Calculated properties

Formula	Space group	Case	Functional	Result
Cd2Ir3Ni3	Pmmm	-	DFT (r2SCAN)	longitudinal wave velocity of the polycrystalline aggregate 4.380 km s⁻¹; transverse elastic wave velocity in the polycrystal 2.096 km s⁻¹; ΘD (elastic) 290.5 K
Nb2PdSe6	C2/m	-1.5% (100) biaxial strain	r²SCAN+D3(BJ)	lattice parameter along the a axis 12.54 Å; lattice parameter b 3.330 Å; lattice constant c 10.28 Å; density ρ 6.544 g/cc; ⟨dNN⟩ 2.522 Å; shortest Se–neighbor distance in the first coordination shell 2.449 Å